Calculations on HCOO/Ru(10-15) (1.35 nm² cell) with RPBE//rev-vdW-DF2 yield an average formation energy ΔE<sub>form</sub> per adsorbed species at 0.7 adsorbates/nm², with gaseous H<sub>2</sub>O, CH<sub>4</sub> and H<sub>2</sub> as references of 0.80 eV, an average formation energy ΔE<sub>form</sub> per adsorbed species at 3.0 adsorbates/nm², with gaseous H<sub>2</sub>O, CH<sub>4</sub> and H<sub>2</sub> as references of 0.94 eV, an average formation energy ΔE<sub>form</sub> per adsorbed species at 4.4 adsorbates/nm², with gaseous H<sub>2</sub>O, CH<sub>4</sub> and H<sub>2</sub> as references of 1.18 eV, an average formation energy ΔE<sub>form</sub> per adsorbed species at 5.9 adsorbates/nm², with gaseous H<sub>2</sub>O, CH<sub>4</sub> and H<sub>2</sub> as references of 1.35 eV, an average formation energy ΔE<sub>form</sub> per adsorbed species at 6.6 adsorbates/nm², with gaseous H<sub>2</sub>O, CH<sub>4</sub> and H<sub>2</sub> as references of 1.59 eV and an average formation energy ΔE<sub>form</sub> per adsorbed species at 7.4 adsorbates/nm², with gaseous H<sub>2</sub>O, CH<sub>4</sub> and H<sub>2</sub> as references of 1.78 eV.

With RPBE//rev-vdW-DF2, we obtain for an adlayer of atomic F on Si/Ti-terminated C54-TiSi2(131) (axes a < b < c) (1.11 nm² cell) (remark: not checked against measurements; the surface itself rearranges; at best metastable in rev-vdW-DF2) an E<sub>f</sub> per adsorbate at 16.3 nm⁻² (average, referenced to F<sub>2</sub>(g)) of -3.35 eV.